Computed values

amorphous InGaZnO4 (cooled at 270 K/ps), In atom (neighbours O at 2.10, 2.16, 2.22, 2.23, 2.24 and 2.27 Å; nearest metal Zn at 3.09 Å; 5.0 Å from the defect) at an O vacancy (charge +1; the missing O was bonded to 2 In, 1 Ga and 1 Zn; nearest metals Ga at 1.9 Å, Zn at 2.0 Å, In at 2.2 Å, In at 2.3 Å and In at 3.7 Å); LAK on r2SCAN geometries (remark: a learned potential made the glass; it may ionize in a larger cell; this form is never the stable one in HSE06); Ns↑ − Ns↓ in the atom's PAW sphere 0.007 electrons; p-projected spin density integrated over the atomic PAW sphere 0.003 electrons; d-projected spin population within the atomic PAW sphere 0.001 electrons